Simulation summary

compound	space group	method	bulk modulus [GPa]
TmFe6Sn6	P6/mmm	r²SCAN	105
Li2CuW2O8	P-1	r2SCAN+U	93
Ag2CdIn2S5	C2221	r²SCAN	59
Ca2Bi	I4/mmm	r²SCAN	34